DFT results

cubic La$_3$Cu$_3$Bi$_4$ (space group I-43d, no. 220) was studied in r²SCAN+rVV10 with HSE06 band edges, where its p-type limit of E$_F$ − E$_V$ equals -0.50 eV and its n-type doping limit below the CBM equals 0.21 eV.
Within r²SCAN, an orthorhombic cesium tungstate(101) slab (space group Pnma, no. 62) (outermost layer 2 O, subsurface Cs) is found to have an E − E$_{VBM}$ of occupied surface states of 0.54 eV, an E$_{CBM}$ − E$_{SS}$ (lowest unoccupied surface state) of 0.30 eV and a mean in-plane tensile surface stress of 0.0 N/m.